Calculated properties

r²SCAN predicts that monoclinic AgSeO3 (#11) (remark: doubtful: two programs disagree under PBEsol) has a CBM effective mass of 1.63 m0.
r²SCAN gives YHfNO<sub>2</sub> (I2<sub>1</sub>2<sub>1</sub>2<sub>1</sub>) a hole conductivity effective mass (directional harmonic mean) of 1.006 m0.
HSEsol gives Hf2CuGe (P4/mmm) a theoretical band gap of 0.00 eV.
r²SCAN predicts that CaAlSb (I4/mmm) has an E<sub>f</sub> of -0.54 eV atom⁻¹.
PBEsol predicts that Zr<sub>6</sub>AlO (R-3) has a lowest q = 0 optical phonon frequency ν<sub>opt</sub> (minus sign if imaginary) of 76.40 cm-1, a basal-plane ρ<sub>e</sub>-ph at 300 K of 128.7 μΩ cm, a c-axis resistivity due to electron-phonon scattering at 300 K of 91.41 μΩ cm, an electron-phonon interaction constant lambda of 0.657 and an electronic MFP λ<sub>e</sub> (T = 300 K) of 1.694 nm.
r²SCAN predicts that AcSBr (P4/nmm) (+2.4% uniaxial strain along [001], other dimensions held) has a mean nearest-neighbour distance of 3.122 Å, a d<sub>min</sub>(S–first shell) of 2.983 Å and a maximum distance from S to its first-shell neighbors of 2.983 Å.
PBEsol predicts that La<sub>2</sub>NiZn (Fm-3m) has a Debye temperature derived from elastic moduli of 173.2 K.
r²SCAN gives CdSnS<sub>2</sub> (C2/m) (remark: doubtful: the gap is so narrow that the bands may be crossed or inverted) a theoretical band gap of 0.10 eV.
r2SCAN+rVV10 predicts that CaGe2AsP (P2/m) has a VRH shear modulus G of 46.52 GPa, a Young's modulus (Voigt–Reuss–Hill average) of 110.2 GPa, a largest normal-mode wavenumber at the simulation cell's Brillouin-zone center of 292.6 cm-1, a ΔH<sub>mix</sub> relative to CaGe<sub>2</sub>P<sub>2</sub> (R-3m) and CaGe<sub>2</sub>As<sub>2</sub> (R-3m) of 4.501 meV per atom and a ν<sub>H</sub> of 0.184.
SevenNet-0 (machine-learned potential) predicts that Ba<sub>5</sub>Te<sub>3</sub>SSe (Cm) (remark: without LO-TO splitting) has a highest optical phonon frequency at Γ of 153 cm-1.
PBEsol predicts that ZnAl<sub>2</sub>GeN<sub>4</sub> (I-42m) (remark: doubtful: two programs disagree under PBEsol) has a c-axis component of the lattice thermal conductivity tensor at 300 K of 67.30 W/m-K.
PBEsol gives Sr<sub>2</sub>Zn<sub>2</sub>In<sub>2</sub>Cd<sub>3</sub>Ga (C2) a lowest q = 0 optical phonon frequency ν<sub>opt</sub> (minus sign if imaginary) of 44.35 cm-1.
r²SCAN predicts that PbSi<sub>7</sub>C<sub>2</sub>Ge<sub>6</sub> (Imm2) has a lowest q = 0 optical phonon frequency ν<sub>opt</sub> (minus sign if imaginary) of 34.02 cm-1.
r²SCAN predicts that Zr<sub>2</sub>AlC (R-3m) has a volume per atom of 17.3 A^3/atom.
rVV10 gives HfZrS<sub>2</sub>Te<sub>2</sub> (P3m1) (remark: without LO-TO splitting) a highest optical phonon frequency at Γ of 280 cm-1.
LDA predicts that Pb<sub>2</sub>Cd<sub>2</sub>S<sub>3</sub>Te (Cm) (+0.8% uniaxial strain along [010]) (remark: doubtful: it relaxed to a cell whose proportions differ from the given one's by over 8%) has a strain-induced change in total energy of 0.319 meV per atom and a uniaxial normal stress (compression negative) of 0.534 GPa.